DFT results

formula; symmetry; method; result
hexagonal CuTi4N2S; P-6m2; r2SCAN; "real part of the dielectric constant at a wavelength of 633 nm -1.5; imaginary relative permittivity (2nk) at 633 nm 18"
monoclinic intermetallic In5Sn2Bi4; P2/m; r²SCAN+rVV10; "In 5s orbital occupancy per atom 1.3; DOS-weighted average of E − EF over occupied In 5s states -5.00 eV; In 5p orbital occupancy per atom 1.7; Sn 5s orbital occupancy per atom 1.5; DOS-weighted average of E − EF over occupied Sn 5s states -6.96 eV; Sn 5p orbital occupancy per atom 2.5"